Simulation summary

Cu migration along the fcc Al Σ11 (332)[11̄0] symmetric tilt GB by PBEsol (remark: the same calculation in r2SCAN missed its lab check) -> segregation energy from its most stable site in bulk Al (negative if bound) -0.50 eV